First-principles data

AgIn2AsS2 in I-4m2 (at 4 GPa) was studied in DFT (r2SCAN), where its mean atomic volume equals 24 Å³ per atom.